DFT results

## Ni2MnS6 (C2/m, monoclinic)
r²SCAN+rVV10 results
monolayer thickness between outermost atomic centers: 2.64 Å
strain ε of the layer when freed from the bulk: -0.2 %
interlayer distance in the bulk crystal: 5.57 Å
shortest distance between atoms in adjacent layers: 3.55 Å